Simulation summary

| formula | space group | case | theory | remark | result |
|---|---|---|---|---|---|
| InGaZnO4 | P2/m | Sn on Ga's site next to a vacancy of Zn, with its cations ordered, net spin 1 μB at charge 0 and 0 μB at charge -1 | HISS | one charge is never the lowest (negative U); this method missed its lab check | ε(0/-1) − E$_{v}$ 1.42 eV; E$_{c}$ − ε(0/-1) 2.62 eV |
| 4H-SiC | P63mc | Ti on Si's site next to interstitial N, in its lowest form at each charge | HSE06 | not checked against measurements | ε(0/-1) − E$_{v}$ 1.43 eV; pressure derivative of the (0/-1) level position above the valence-band maximum 12 meV/GPa; ∂(E$_{CBM}$ − ε(0/-1))/∂P -10 meV/GPa |
| YAl3N4 | Cm | Pt on Y's site, an ordered alloy | r²SCAN with HSE06 band edges | spin-orbit coupling matters here, and is left out; less sure for a partly filled d or f shell; a charge may not be stable; an unsure finite-size correction; the carriers may be the host's own; the host's gap may be too narrow | ε(+3/+2) − E$_{v}$ 0.07 eV; E$_{c}$ − ε(+3/+2) 3.64 eV |
| cubic ordered Mg$_{0.125}$Zn$_{0.875}$Se | F$\bar{4}$3m | substitutional rhenium on the zinc site, ordered alloy, Wyckoff position 4b, coordinated by 4 Se at an average distance of 2.47 Å | DD-RSH-CAM | spin-orbit coupling matters here, and is left out; less sure for a partly filled d or f shell; a charge may not be stable | ε(+3/+2) − E$_{v}$ 0.27 eV; E$_{c}$ − ε(+3/+2) 2.93 eV |
| hafnon (HfSiO$_{4}$) | - | substitutional lanthanum on the hafnium site paired with interstitial hydrogen, most stable configuration of each charge state | DD-r²SCAN | not checked against measurements | ε(+1/0) − E$_{v}$ 0.94 eV; pressure derivative of the (+1/0) level position above the valence-band maximum 2 meV/GPa; ∂(E$_{CBM}$ − ε(+1/0))/∂P 22 meV/GPa |
| substitutional defect Bi_Ga in an unsupported GaSe sheet one monolayer thick | - | - | dielectric-dependent range-separated hybrid r²SCAN | a charge is only barely stable; such values missed their lab check | ε(-1/-2) − E$_{v}$ 3.64 eV; E$_{c}$ − ε(-1/-2) 0.10 eV; ε(-1/-2) vs. vacuum -3.16 eV |
| orthorhombic Si$_{2}$CN$_{4}$ | Aea2 | substitutional scandium on the silicon site | DD-RSH-CAM | less sure for a partly filled d or f shell; this method missed its lab check | ε(0/-1) − E$_{v}$ 1.58 eV; E$_{c}$ − ε(0/-1) 5.88 eV |
| interstitially incorporated Ni in amorphous Hf$_{2}$Si$_{2}$O$_{5}$N$_{2}$ | - | mean of per-cell minimum-energy sites | DD-PBE0 on r²SCAN geometries | not checked against measurements; a learned potential made the glass; charge or spin leaves the guest in some cells | ε(+3/+2) − E$_{v}$ 0.56 eV |